When ordered Mg0.5Cd0.5Te (P3m1) is calculated with r2SCAN+rVV10, the mean vibrational wavenumber of the Mg sublattice is 227 cm⁻¹, the mean vibrational wavenumber of the Cd sublattice is 95 cm⁻¹ and the mean vibrational wavenumber of the Te sublattice is 99 cm⁻¹.

We ran r2SCAN on BaTaVO6 (P3) (remark: signs depend on the cell's orientation) and found that its ionic contribution to the Pockels coefficient r51 is 3.41 pm/V, its ionic contribution to the Pockels coefficient r22 is 1.91 pm/V, its ionic contribution to the Pockels coefficient r11 is -1.86 pm/V, its ionic contribution to the Pockels coefficient r13 is 1.32 pm/V, its ionic contribution to the Pockels coefficient r33 is 1.87 pm/V and its ionic contribution to the Pockels coefficient r41 is -0.03 pm/V.